[LDA] Ag4CuAuNb2Te8 [I-4m2]: calculated band gap = 0.95 eV
[HSE06] Ca2ScO3F [P4/nmm]: calculated band gap = 5.28 eV